Simulation summary

ZnO (zinc oxide), complex of a Li dopant on a Zn site and a Mg dopant on a Zn site, charge 0, spin 1/2, about Cs symmetry, nucleus: Zn with 4 O at 1.93 to 2.02 Å, 2.02 Å from the atom with the most spin by r²SCAN on HSE06 geometries → quadrupole coupling constant of ⁶⁷Zn 8.90 MHz, site spin magnetisation (Voronoi-cell integration) 0.014 electrons
InGaZnO4 (IGZO) (P2/m, No. 10), complex of a Hf dopant on an In site and a Zn antisite on the Ga site, Ga and Zn ordered in rows, charge +1, spin 1/2, on the In site with 6 O at a mean 2.19 Å, about Cs symmetry, nucleus: Zn with 4 O at 1.96 to 1.99 Å, part of the defect, 2.64 Å from the atom with the most spin by DD-PBE0 on HSE06 geometries → quadrupole coupling constant of ⁶⁷Zn 3.50 MHz, site spin magnetisation (Voronoi-cell integration) 0.003 electrons